DFT results

## Zn4SSe3 (P-4m2, No. 115)
DFT-PBEsol results
formation energy: -0.70 eV per atom

## CaCu2Zn2B (P4/mmm, No. 123)
DFT-r2SCAN results
formation energy: -0.07 eV per atom

## Sc4Zn3AgSn4 (Imm2, No. 44)
DFT (LDA) results
remark: doubtful: it includes the strain energy of another functional's geometry
formation energy: -0.49 eV per atom

## B6N5As (Pmm2, No. 25)
SevenNet-0 (machine-learned potential) results
formation energy: -0.61 eV per atom

## CdIn2PbCl6 (R3, No. 146)
vdW-DF results
formation energy: -1.35 eV per atom

## Al2GaB6 (R-3m, No. 166)
r2SCAN-L results
formation energy: 0.15 eV per atom

## TiNbCr4 (F-43m, No. 216)
RPA@r2SCAN results
formation energy: -0.10 eV per atom

## MoNi2 (P6/mmm, No. 191)
DFT (LDA) results
formation energy: -0.10 eV per atom

## InSnO2 (R-3m)
RPA@r2SCAN results
formation energy: -1.42 eV per atom

## Rb2Li2MgZnSe4 (C222, No. 21)
DFT-PBEsol results
formation energy: -1.17 eV per atom

## Y6C3Se2S (C2/m, No. 12)
DFT-r2SCAN results
formation energy: -1.50 eV per atom

## HfNbMo2C4 (Cmmm, No. 65)
TM results
formation energy: -0.41 eV per atom

## CaYAgTe3 (Cmcm)
DFT (LDA) results
remark: doubtful: it includes the strain energy of another functional's geometry
formation energy: -1.14 eV per atom

## InGe2 (C2/m, No. 12)
vdW-DF-cx results
formation energy: 0.14 eV per atom

## MnCo2S4 (P-1, No. 2)
SevenNet-0 (machine-learned potential) results
remark: not the ground state
formation energy: -0.49 eV per atom

## La4AsPI4 (C2/m, No. 12)
HSE06+D3(BJ) results
formation energy: -2.00 eV per atom

## MgCd2InPd6Si2 (R3m)
DFT-HSE06 results
formation energy: -0.66 eV per atom

## ZrTiS4Br3Cl (P1, No. 1)
rVV10 results
formation energy: -1.34 eV per atom

## Sc6Sn2SiTe3 (C2/m, No. 12)
PET-OMAD-S (machine-learned potential) results
formation energy: -0.94 eV per atom

## In2Ga3BAs6 (Pmm2, No. 25)
r2SCAN+SOC results
formation energy: -0.23 eV per atom

## Hg4S3Te (Pmn21, No. 31)
optB88-vdW results
formation energy: -0.40 eV per atom

## K2GaO2F (P-3m1, No. 164)
DFT-HSE06 results
formation energy: -1.98 eV per atom

## Sr4TeSe3 (R-3m)
optPBE-vdW results
formation energy: -2.08 eV per atom

## Zn2HgPI3 (Pm, No. 6)
DFT-PBEsol results
formation energy: -0.49 eV per atom

## ScCuAg (I4mm, No. 107)
DFT-PBEsol results
formation energy: -0.27 eV per atom

## Zr4W4Al3Ga (Amm2, No. 38)
DFT-HSE06 results
formation energy: -0.28 eV per atom

## B3P2N (Cmcm, No. 63)
r2SCAN+rVV10 results
formation energy: -0.35 eV per atom

## Ti6Ga2As (P-62m, No. 189)
rSCAN results
remark: doubtful: it includes the strain energy of another functional's geometry
formation energy: -0.64 eV per atom

## InGa3P2As2 (R3m)
DFT-r2SCAN results
formation energy: -0.42 eV per atom

## Na2TeO3 (P321)
MACE-MPA-0 (machine-learned potential) results
formation energy: -1.59 eV per atom
observed: Na2TeO3 (P21/c): formation enthalpy = -1003 kJ/mol

## ZnIn4P4Se (R3m, No. 160)
WC results
remark: doubtful: it includes the strain energy of another functional's geometry
formation energy: -0.27 eV per atom

## Ba2Cu3Se5 (Cmmm, No. 65)
AM05 results
remark: doubtful: it includes the strain energy of another functional's geometry
formation energy: -0.79 eV per atom